| Formula | Symmetry | Case | Functional | Remark | Result |
|---|---|---|---|---|---|
| AlN₃ScY | P3m1 | neutral Sc vacancy (V_{Sc}) (site 1 of 2), 48-atom supercell | r²SCAN | doubtful: the moment doesn't fit the electron count, so bands are partly filled on this k-mesh | net spin moment of the cell 2.831 μB; largest spin moment on one atom 0.312 μB |
| Al₃In₂N₈Sc₃ | R3m | Cd substitutional on In (Cd_{In}) (site 2 of 2), 25% Cd doping | GGA-PBEsol | doubtful | net spin moment of the cell 0.421 μB; largest spin moment on one atom 0.304 μB |
| β-magnesium molybdate | - | Zn substitutional on Mo (Zn_{Mo}) (site 2 of 2), 1 out of 4 | r2SCAN+rVV10 | - | net spin moment of the cell 4 μB; largest spin moment on one atom 1.435 μB |
| Ga4SeS3 | P-6m2 | Ge substituting for Ga (site 4 of 4), 1 in 24 | r2SCAN+D3(BJ) | doubtful | net spin moment of the cell 0.250 μB; largest spin moment on one atom 0.048 μB |
| Cd₅HgS₆ | P2 | Bi substitutional on S (Bi_{S}) (next to 4 Cd), 1 out of 12 | r²SCAN | doubtful | net spin moment of the cell 0.333 μB; largest spin moment on one atom 0.108 μB |
| IrKS₂ | R3̄m | neutral Ir vacancy (V_{Ir}), 28-atom supercell | LDA | doubtful: the moment doesn't fit the electron count, so bands are partly filled on this k-mesh | net spin moment of the cell 0.803 μB; largest spin moment on one atom 0.066 μB |
| Li₇O₆Ta | R3 | Si substitutional on Li (Si_{Li}) (site 3 of 3), 3.57% Si doping | WC | - | net spin moment of the cell 1 μB |
| KNaO₆Ru₂ | C2/c | Ba substitutional on K (Ba_{K}), 1 out of 4 | r2SCAN+D3(BJ) | not the ground state | net spin moment of the cell 7 μB; largest spin moment on one atom 0.491 μB |
| O₈PtS₂ | C2/m | Al substitutional on Pt (Al_{Pt}), 1 out of 4 | RS-DDH | - | net spin moment of the cell 1 μB; largest spin moment on one atom 0.352 μB |
| LiO₆Sr₃Ta | R3̄c | Mg substitutional on Li (Mg_{Li}), 1 out of 4 | GGA-PBEsol | doubtful: the moment doesn't fit the electron count, so bands are partly filled on this k-mesh | net spin moment of the cell 0.585 μB; largest spin moment on one atom 0.047 μB |
| Cd2OS | Pnma | Cu substituting for Cd (4-fold site), 1 in 16 | r2SCAN+D4 | - | net spin moment of the cell 1 μB; largest spin moment on one atom 0.510 μB |
| InO₈V₂Y | I4̄m2 | Sn substitutional on vanadium (Sn_{V}) (site 2 of 2), 1 out of 6 | r2SCAN+D3(BJ)-ATM | - | net spin moment of the cell 1 μB; largest spin moment on one atom 0.150 μB |
| NaO₂Tl | P6₃/mmc | neutral Na vacancy (V_{Na}), 32-atom supercell | r2SCAN+D3(BJ) | - | net spin moment of the cell 1 μB; largest spin moment on one atom 0.102 μB |
| ferroelectric lithium tantalate | - | Ga substitutional on Ta (Ga_{Ta}), 25% Ga doping | PBEsol+SOC | - | net spin moment of the cell 1.998 μB; largest spin moment on one atom 0.522 μB; largest orbital moment on one atom, in size 0.003 μB |
| Al₃Ga₂In₃P₈ | Cm | Hg substitutional on Ga (Hg_{Ga}) (site 1 of 2), 1 out of 4 | r2SCAN+D3(BJ) | doubtful: the moment doesn't fit the electron count, so bands are partly filled on this k-mesh | net spin moment of the cell 0.555 μB; largest spin moment on one atom 0.138 μB |
| davemaoite (calcium metasilicate) | Pm3̄m | Sb substitutional on Ca (Sb_{Ca}), 1 out of 8 | r2SCAN+D3(BJ) | - | net spin moment of the cell 1 μB; largest spin moment on one atom 0.459 μB |